Computed values

Q: What does HSE06 give for NiMg4SiH4 (space group Pmm2, #25)?
A: The calculated least direct gap is 1.22 eV.

Q: What does HSE06 give for ZrHf2Ba3O9 (space group P63/mmc, #194)?
A: The calculated band gap is 4.94 eV.

Task: estimate the r²SCAN+rVV10 result for LuYCl6 (space group Amm2).
Answer: volume 23.3 Å³/atom

Q: What does r2SCAN give for Au4Cs (space group Cmcm, #63)?
A: The volume is 33.5 Å³/atom.

Q: What does a learned potential, on a structure that the potential relaxed and DFT didn't give for Ga2Ti3 (space group P4/m, #83)?
A: The volume by a learned potential, on a structure that it relaxed and DFT didn't is 15.96 Å³ per atom, the formation energy by a learned potential, on a structure that it relaxed and DFT didn't is -0.404 eV per atom and the energy above rivals by a learned potential, on a structure that it relaxed and DFT didn't is 41 meV per atom.

Task: estimate the PBE result for orthorhombic IrSi.
Answer: magnetic moment 0.00 μB/atom

Q: What does r²SCAN+rVV10 give for CrLi3I6 (space group C2/m, #12)?
A: The formation energy is -1.04 eV/atom.

Q: What does r2SCAN give for CaSiF6 (space group R-3, #148) (anion: F)?
A: The energy of hydrolysis to HF is 0.39 eV per H₂O.

Task: estimate the r2SCAN result for Pd2YB2 (space group C2/c, #15).
Answer: density 7.53 g/cm³, cohesive energy 5.51 eV/atom and states at Fermi level 0.38 per eV per atom

Task: estimate the r²SCAN+U+rVV10 result for Fe2Rb3Br2Cl7 (space group C2/m, #12).
Answer: largest atomic moment 3.94 μB, magnetisation 0.00 T and lead of parallel spins over the best other order -73 meV per magnetic atom

Task: estimate the r²SCAN+U result for IrTiNiO6 (space group P312, #149).
Answer: volume 10.2 Å³/atom

Q: What does HSE06 give for CsLuS2 (space group I-42d)?
A: The calculated least direct gap is 4.07 eV, the density is 4.19 g/cm³ and the energy above competing phases is 160 meV/atom.

Q: What does r2SCAN give for GdCo2B6 (space group Immm)?
A: The largest atomic moment is 6.94 μB, the magnetisation is 0.00 T, the size of the spin polarisation at Fermi level is 0.0 % and the lead of parallel spins over the best other order is -4 meV per magnetic atom.

Q: What does r²SCAN+rVV10 give for Li3Y2P3 (space group R-3m)?
A: The density is 3.43 g/cm³, the energy above competing phases is 2 meV/atom and the cohesive energy is 4.37 eV/atom.

Task: estimate the r²SCAN+rVV10 result for LiNH3Br (space group P21/m, #11).
Answer: volume 12.4 Å³/atom

Q: What does PBE give for FeLa2RbTe5 (space group I4/mcm, #140)?
A: The magnetic moment is 0.00 μB/atom.

Q: What does r²SCAN+rVV10 give for PtRa2I2 (space group Pnma, #62)?
A: The calculated band gap is 2.05 eV.

Q: What does r²SCAN+rVV10 give for Co2CdF6 (space group Immm, #71)?
A: The largest atomic moment is 2.67 μB, the magnetisation is 0.00 T and the lead of parallel spins over the best other order is -13 meV per magnetic atom.

Q: What does r²SCAN+U give for Ni2O2(OH) (space group Cmc21)?
A: The formation energy is -1.07 eV/atom.

Task: estimate the r²SCAN0 result for Na2CaMgF6 (space group R3).
Answer: calculated least direct gap 10.35 eV, density 2.90 g/cm³ and energy above competing phases 47 meV/atom

Task: estimate the PBE result for Cs2Cu2HfTe4 (space group P42/mcm).
Answer: volume 34.7 Å³/atom

Task: estimate the r²SCAN+U result for LiMn3O5B (space group Pm, #6).
Answer: volume 12.0 Å³/atom

Q: What does r2SCAN give for Mg2LiPS (space group P3m1, #156)?
A: The formation energy is -1.15 eV/atom.

Task: estimate the r²SCAN+rVV10 result for ZnBaSb2 (space group I4/mmm, #139).
Answer: density 6.23 g/cm³, energy above competing phases 7 meV/atom, cohesive energy 3.12 eV/atom and states at Fermi level 0.13 per eV per atom
Measurements on ZnBaSb2 (I4/mmm) find a density of 6.12 g/cm³ (SrZnBi2 type, single crystal, X-ray density, X-ray diffraction).